First-principles data

1. gaseous In(OH2), name: aquaindium: ωB97M-V without VV10//ωB97X-D3(BJ) (remark: not checked against measurements) mean electronic polarisability at zero frequency 13.7 Å3
2. adsorbed Ir cluster of size n = 5 on W(110), not reacted with the substrate: RPBE (remark: the same calculation in r2SCAN+rVV10 missed its lab check) energy of the heaped or upright form less the flat-lying form 3.15 eV
3. a-InGaZnO4 model prepared by cooling at 270 K/ps, O atom (bonded to 3 In and 1 Zn; 3.56 Å from the defect) at interstitial H (charge -1; as a hydroxyl; nearest metals In at 2.7 Å, In at 2.8 Å, Ga at 3.2 Å, In at 3.5 Å and Zn at 3.5 Å): r2SCAN (remark: such values missed their lab check; a learned potential made the glass; it may ionize in a larger cell; metals trap two of the electrons, and in HSE06 such forms are almost never as stable as charge +1) ¹⁷O quadrupolar coupling constant C_Q -2.18 MHz, EFG asymmetry parameter η 0.27
4. gaseous Mo2Cl10 in the saturated vapor over solid Mo2Cl10, molecular solid, C2/m, 3 f.u. per primitive cell: rev-vdW-DF2 (remark: this method missed its lab check on differences between like compounds; melting and decomposition are ignored; the crystal's vibrations may need more k-points; the crystal's electronic state is unsure; this functional's sublimation energies depend on the pseudopotentials) mole fraction at the temperature giving a vapor pressure of 1 Torr 1.9e-05